Computed values

Formula	Space group	Case	Theory	Result
tetragonal Ta3Nb2Au	P4/mmm	-	PET-OMAD-S (machine-learned potential)	mean atomic volume 18 A^3/atom
double perovskite La2NiPtO6	-	(010) face, film 8.5 angstroms in thickness	HSE12s	total magnetic moment per atom 0.1 Bohr magnetons per atom
W3Si4	I4/mmm	Zn substituting for Si (10-fold site), 5% Zn	AM05	near-Fermi-level density of states (DOS, window half-width ≈ 0.4 eV) 0.257 states/eV per atom
tetragonal Ta5Mn4Fe	P4/mmm	-	r2SCAN	unit-cell edge length a 3.049 angstrom; c-axis length 15.21 angstrom; D_calc 13.86 g/cm³; average distance from each atom to its closest neighbor 2.634 angstrom; shortest interatomic distance 2.629 angstrom
tetragonal Pd5AuAs	P4/mmm	indium at the palladium position (11-fold site), substituted fraction x = 1/20	BEEF-vdW	near-Fermi-level density of states (DOS, window half-width ≈ 0.4 eV) 0.472 states/eV per atom
orthorhombic CoPtNi4	Cmmm	-	EAM (force field)	B_0 197 GPa
TaNi3	R-3m	(0001) surface, 19.2 Å film	rVV10	near-Fermi-level density of states (DOS, window half-width ≈ 0.2 eV) 0.429 states/eV per atom
tetragonal La3ZnIn2	P4/mmm	-	MS-B86bl	theoretical band-gap energy 0.0 eV